strained cells' levels (r²SCAN, without spin-orbit coupling) run on MgIn2GeN4 [Pmn21], temperature: 300, bands: hse06, carriers: holes, doping: 19 finished: hole deformation potential Ξ_h = 2.2 eV
r2SCAN meta-GGA run on Mg4ZnS5 [R3m] finished: modulus of rigidity (G) = 23 GPa, elastic modulus = 61 GPa
r2SCAN meta-GGA run on AgCo4InSe8 [F-43m] finished: magnetization M = 0.00 μB/atom
r²SCAN with the gap of HSE06, with independent particles run on wolframite indium tantalate finished: n_max at 633 nm = 2.13